At the PBEsol level, LaCo2Al2B (No. 123) shows a minimum optical phonon frequency ω_min at the Γ point (imaginary modes negative) of 115.2 1/cm.
According to vdW-DF3-opt1, BaSiF6 (R-3) has an effective mass of electrons of 0.54 mₑ.
According to r2SCAN, PtNi (No. 166) (lattice fixed to that of CuNi) (remark: without LO-TO splitting) has a highest Γ-point phonon frequency of 360 1/cm.
At the HSE06 level, Sr3STe2 (No. 164) (lattice fixed to that of Ba3STe2) shows a computed E_gap of 2.8 eV.
According to MACE-MPA-0 (machine-learned potential), V2Fe (No. 164) (pressurized to 5 GPa) has a volume of 12 Å³/atom.
At the HISS+SOC level, LaIr2In2 (No. 139) shows a computed E_gap of 0.0 eV.
According to r2SCAN, Li3ScBi2 (P-3m1) has a bulk elastic modulus of 43 GPa.
At the revTPSS level, Ti3Ga (No. 221) (remark: doubtful) shows an average band velocity magnitude at E_F of 2.080 10⁵ m/s.
At the r²SCAN-L level, GaAl3As3Sb (No. 160) shows an effective mass of electrons of 0.14 mₑ.
According to PBEsol, InGa3NSb3 (No. 156) (remark: without LO-TO splitting) has a highest Γ-point phonon frequency of 576 1/cm.
According to r²SCAN+SOC, KNaAl2Po3Te (C2) has a hole conductivity effective mass (directional harmonic mean) of 0.476 mₑ and an enthalpy of mixing ΔH_mix from the Fmm2 end members Na2Al2Po3Te and K2Al2Po3Te of 5.858 meV atom⁻¹.
According to PET-OMat-S (machine-learned potential), Rh3AsP (No. 24) (+2.4% (100) biaxial strain, out-of-plane dimension fixed) has a strain energy per atom of 21.72 meV atom⁻¹ and a direction-averaged in-plane stress σ_ip (positive for tension) of 9.130 GPa.